DFT results

| crystal | symmetry | theory | result |
|---|---|---|---|
| monoclinic TiTaO4 | P21/c | DFT-PBE | ρ_calc 7.056 g cm⁻³; ⟨dNN⟩ 2.009 Å; lattice constant a 5.646 Å; b lattice parameter 4.772 Å; lattice parameter c 5.657 Å; β (conventional cell) 115.3 deg |
| cubic Nb3W | Fm-3m | DFT-PBE | ρ_calc 11.00 g cm⁻³; ⟨dNN⟩ 2.831 Å; lattice constant a 6.537 Å; average distance from Nb to its 8 nearest neighbors 2.831 Å; average distance from W to its 8 nearest neighbors 2.831 Å |
| orthorhombic Mg3Se2S | Cmc21 | DFT-PBEsol | ρ_calc 2.926 g cm⁻³; ⟨dNN⟩ 2.488 Å; lattice constant a 12.47 Å; b lattice parameter 7.192 Å; lattice parameter c 6.653 Å; average distance from Se to its 4 nearest neighbors 2.569 Å |
| PtPdNi2Si4 | Pm | DFT-PBEsol | ρ_calc 8.288 g cm⁻³; ⟨dNN⟩ 2.325 Å; lattice constant a 5.310 Å; b lattice parameter 3.453 Å; lattice parameter c 5.805 Å; β (conventional cell) 90.43 deg |
| hexagonal Al2TeSe | P-6m2 | PBE+D3(BJ) | ρ_calc 3.933 g cm⁻³; ⟨dNN⟩ 2.547 Å; lattice constant a 3.901 Å; lattice parameter c 16.69 Å; average distance from Al to its 4 nearest neighbors 2.564 Å |
| monoclinic TaNb3O10 | Pm | DFT-PBE | ρ_calc 4.146 g cm⁻³; ⟨dNN⟩ 1.860 Å; lattice constant a 5.717 Å; b lattice parameter 3.585 Å; lattice parameter c 12.11 Å; β (conventional cell) 90.02 deg |
| Ni2Cu3Ag | Amm2 | DFT-PBEsol | ρ_calc 9.653 g cm⁻³; ⟨dNN⟩ 2.499 Å; lattice constant a 3.626 Å; b lattice parameter 3.626 Å; lattice parameter c 10.88 Å; average distance from Cu to its 12 nearest neighbors 2.572 Å |
| monoclinic Ti4NbRuC3N3 | Pm | DFT-PBEsol | ρ_calc 6.496 g cm⁻³; ⟨dNN⟩ 2.091 Å; lattice constant a 5.197 Å; b lattice parameter 3.037 Å; lattice parameter c 7.507 Å; β (conventional cell) 90.17 deg |
| monoclinic TiSn3S4Te2Se2 | C2/m | DFT-r2SCAN | ρ_calc 4.952 g cm⁻³; ⟨dNN⟩ 2.599 Å; lattice constant a 12.59 Å; b lattice parameter 8.057 Å; lattice parameter c 7.375 Å; β (conventional cell) 122.0 deg |
| monoclinic ScAl2N3 | Cm | DFT (LDA) | ρ_calc 3.444 g cm⁻³; ⟨dNN⟩ 1.905 Å; lattice constant a 11.47 Å; b lattice parameter 3.216 Å; lattice parameter c 7.523 Å; β (conventional cell) 101.5 deg |
| orthorhombic AlB2N3 | Amm2 | rVV10 | ρ_calc 2.408 g cm⁻³; ⟨dNN⟩ 1.522 Å; lattice constant a 6.502 Å; b lattice parameter 8.166 Å; lattice parameter c 4.708 Å; average distance from B to its 3 nearest neighbors 1.470 Å |
| orthorhombic LaZn2Pt3 | Cmmm | DFT-PBEsol | ρ_calc 13.35 g cm⁻³; ⟨dNN⟩ 2.692 Å; lattice constant a 5.248 Å; b lattice parameter 9.373 Å; lattice parameter c 4.323 Å; average distance from Zn to its 6 nearest neighbors 2.618 Å |
| trigonal RuRh2Al3 | P-3m1 | DFT-PBE | ρ_calc 7.975 g cm⁻³; ⟨dNN⟩ 2.591 Å; lattice constant a 4.239 Å; lattice parameter c 5.189 Å; average distance from Ru to its 8 nearest neighbors 2.591 Å; average distance from Rh to its 8 nearest neighbors 2.598 Å |
| monoclinic Al5In3P2As2Sb4 | Cm | DFT-PBEsol | ρ_calc 4.529 g cm⁻³; ⟨dNN⟩ 2.518 Å; lattice constant a 13.99 Å; b lattice parameter 8.415 Å; lattice parameter c 10.13 Å; β (conventional cell) 133.6 deg |
| monoclinic Zn3S2Se | Cm | DFT-PBEsol | ρ_calc 4.644 g cm⁻³; ⟨dNN⟩ 2.336 Å; lattice constant a 6.672 Å; b lattice parameter 11.56 Å; lattice parameter c 6.674 Å; β (conventional cell) 109.5 deg |
| tetragonal KNaGa2Te4 | I422 | DFT-PBEsol | ρ_calc 5.038 g cm⁻³; ⟨dNN⟩ 2.844 Å; lattice constant a 8.284 Å; lattice parameter c 6.839 Å; average distance from Ga to its 4 nearest neighbors 2.652 Å |
| monoclinic YAgW2O8 | C2/m | DFT-PBEsol | ρ_calc 7.681 g cm⁻³; ⟨dNN⟩ 1.904 Å; lattice constant a 9.842 Å; b lattice parameter 10.71 Å; lattice parameter c 7.152 Å; β (conventional cell) 127.4 deg |
| Ru2CoPt4Ge2Si2 | P3m1 | DFT-PBEsol | ρ_calc 12.62 g cm⁻³; ⟨dNN⟩ 2.473 Å; lattice constant a 4.067 Å; lattice parameter c 11.42 Å; average distance from Co to its 11 nearest neighbors 2.769 Å; average distance from Pt to its 11 nearest neighbors 2.740 Å |
| hexagonal Hf2NbMo3N6 | P-62m | DFT-PBEsol | ρ_calc 10.77 g cm⁻³; ⟨dNN⟩ 2.185 Å; lattice constant a 5.058 Å; lattice parameter c 5.720 Å; average distance from Nb to its 6 nearest neighbors 2.257 Å; average distance from Hf to its 6 nearest neighbors 2.262 Å |
| monoclinic ScInTa2O8 | Cm | DFT-r2SCAN | ρ_calc 7.017 g cm⁻³; ⟨dNN⟩ 1.959 Å; lattice constant a 15.80 Å; b lattice parameter 3.709 Å; lattice parameter c 5.247 Å; β (conventional cell) 90.48 deg |
| monoclinic InGa3O6 | Pc | DFT-PBE | ρ_calc 6.628 g cm⁻³; ⟨dNN⟩ 1.991 Å; lattice constant a 5.198 Å; b lattice parameter 5.314 Å; lattice parameter c 9.215 Å; β (conventional cell) 124.2 deg |
| Mg3ZnS4 | Cmmm | DFT-PBEsol | ρ_calc 3.256 g cm⁻³; ⟨dNN⟩ 2.556 Å; lattice constant a 7.264 Å; b lattice parameter 10.30 Å; lattice parameter c 3.635 Å; average distance from S to its 6 nearest neighbors 2.571 Å |
| hexagonal AlGa2B3N3As3 | P-62m | PBE+D3(BJ) | ρ_calc 4.117 g cm⁻³; ⟨dNN⟩ 1.885 Å; lattice constant a 5.685 Å; lattice parameter c 6.712 Å; average distance from Ga to its 3 nearest neighbors 1.915 Å; average distance from Al to its 3 nearest neighbors 1.854 Å |
| Cd3TeS2 | Cmc21 | DFT-PBEsol | ρ_calc 5.304 g cm⁻³; ⟨dNN⟩ 2.578 Å; lattice constant a 12.84 Å; b lattice parameter 7.394 Å; lattice parameter c 6.976 Å; average distance from S to its 4 nearest neighbors 2.535 Å |